crystal  space group  case  functional  result  experiment
Cr1 I1 Po1  C2/m  -  r²SCAN+rVV10  density 6.96 g/cm³; energy above competing phases -29 meV/atom; cohesive energy 2.97 eV/atom  -
O3 Ti2  Immm  -  r²SCAN  density 4.55 g/cm³; energy above competing phases -18 meV/atom; cohesive energy 6.73 eV/atom; states at Fermi level 0.49 per eV per atom  O3 Ti2 (R-3c): cohesive energy 6.641 eV per atom (heats of formation); O3 Ti2 (corundum, R-3c): density 4486 kg/m³ (calculated density)
Zn2SnO3(CO3)  P-1  -  r²SCAN+rVV10  density 5.47 g/cm³; energy above competing phases 77 meV/atom; cohesive energy 4.82 eV/atom  -
O5 P2  P21/m  -  r²SCAN+rVV10  density 2.86 g/cm³; cohesive energy 5.18 eV/atom  P4O10 (H-form, R3c): density 2.3 g/cm³; P4O10 (phase not stated): cohesive energy 1612.8 kcal/mol (crystalline, atomization enthalpy at 298 K, thermochemical enthalpies)
Cu1 La2 O5 Y1  P21/m  -  r²SCAN  density 5.79 g/cm³; energy above competing phases 125 meV/atom; cohesive energy 6.44 eV/atom  -
As15 In18 S4  R3  -  r²SCAN+rVV10  density 5.27 g/cm³; energy above competing phases 26 meV/atom; cohesive energy 3.27 eV/atom; states at Fermi level 0.14 per eV per atom  -
Cu3Si3B2  R-3  -  r²SCAN  density 4.66 g/cm³; energy above competing phases 210 meV/atom; cohesive energy 4.60 eV/atom; states at Fermi level 0.21 per eV per atom  -
In2 Sb1 Te5  P1  -  r²SCAN+rVV10  density 5.87 g/cm³; energy above competing phases 27 meV/atom; cohesive energy 2.85 eV/atom; states at Fermi level 0.05 per eV per atom  -
Cu1 Fe4 Ru7 Sn4  P-43m  -  r²SCAN  density 10.34 g/cm³; cohesive energy 5.06 eV/atom; states at Fermi level 0.205 per eV per atom  -
GdCu3O3  P2/c  -  r²SCAN  density 6.77 g/cm³; energy above competing phases 53 meV/atom; cohesive energy 5.07 eV/atom  -
Hf1 In1  Pbcm  spin-restricted  r²SCAN  density 11.15 g/cm³; cohesive energy 4.61 eV/atom; states at Fermi level 0.515 per eV per atom  -
ScPdBe2  Fm-3m  -  r²SCAN  density 5.51 g/cm³; energy above competing phases 160 meV/atom; cohesive energy 4.32 eV/atom; states at Fermi level 0.32 per eV per atom  -
ZnAlPO  P2  no spin  r²SCAN+rVV10  density 3.82 g/cm³; cohesive energy 4.42 eV/atom  -
V2Mo5N8  P63/mcm  no spin  r²SCAN  density 7.74 g/cm³; cohesive energy 5.81 eV/atom; states at Fermi level 0.267 per eV per atom  -
Ga1 Hf3 In2  Pbcm  -  r²SCAN  density 11.23 g/cm³; energy above competing phases 44 meV/atom; cohesive energy 4.78 eV/atom  -
Nb1 S12 Sn7  Pm  -  r²SCAN  density 4.45 g/cm³; energy above competing phases 31 meV/atom; cohesive energy 3.81 eV/atom; states at Fermi level 0.04 per eV per atom  -
Ge1 Se3 Tl1  P1  -  r²SCAN  density 5.73 g/cm³; energy above competing phases 27 meV/atom; cohesive energy 3.06 eV/atom  -
Be1 Cs2 Mo1 O4  F-43m  -  r²SCAN  density 5.19 g/cm³; energy above competing phases 295 meV/atom; cohesive energy 4.72 eV/atom  -
YAgTa2Te6  P-1  -  r²SCAN+rVV10  density 7.81 g/cm³; energy above competing phases 50 meV/atom; cohesive energy 4.56 eV/atom; states at Fermi level 0.34 per eV per atom  -
B2 Ba3  I4/mmm  -  r²SCAN  density 3.53 g/cm³; cohesive energy 3.78 eV/atom; states at Fermi level 0.45 per eV per atom  -
Cu1 La2 O5 Sr1  P4/mmm  -  r²SCAN  density 6.31 g/cm³; energy above competing phases 99 meV/atom; cohesive energy 5.90 eV/atom  -
Cd1 Ga1 Sb1 Se1  Pmn21  -  r²SCAN+rVV10  density 5.60 g/cm³; cohesive energy 2.92 eV/atom  -
Ge1 O7 Ru1 Te1  C2  -  r²SCAN+rVV10  density 6.65 g/cm³; cohesive energy 4.59 eV/atom  -
Co2 O7 Rb6  P21/c  -  r²SCAN  density 4.06 g/cm³; energy above competing phases -21 meV/atom; cohesive energy 3.72 eV/atom  -
Cu3 Nb2 V5  P-3m1  -  r²SCAN  density 7.44 g/cm³; energy above competing phases 69 meV/atom; cohesive energy 4.76 eV/atom; states at Fermi level 0.79 per eV per atom  -
Al1 Fe1 Sb1  P4mm  -  r²SCAN+rVV10  density 6.32 g/cm³; energy above competing phases 217 meV/atom; cohesive energy 3.80 eV/atom; states at Fermi level 0.60 per eV per atom  -
Mg1 O6 Os2  C2/m  -  r²SCAN  density 8.71 g/cm³; energy above competing phases 55 meV/atom; cohesive energy 5.41 eV/atom  -
Bi1 Cl5 Sn1  P21/c  -  r²SCAN+rVV10  density 4.56 g/cm³; energy above competing phases -1 meV/atom; cohesive energy 3.02 eV/atom  -
Ni4 Ta3  I4/mmm  -  r²SCAN  density 13.49 g/cm³; cohesive energy 6.34 eV/atom; states at Fermi level 0.467 per eV per atom  -
Au2 Cu2 O5  I41/a  -  r²SCAN+U  density 9.40 g/cm³  -
Sr4NiO5  I-4  -  r²SCAN+U  density 5.25 g/cm³; energy above competing phases 51 meV/atom  -
Ba1 Ca1 Sb4 Sn2  P4/mcc  -  r²SCAN  density 5.90 g/cm³; energy above competing phases 51 meV/atom; cohesive energy 3.18 eV/atom; states at Fermi level 0.15 per eV per atom  -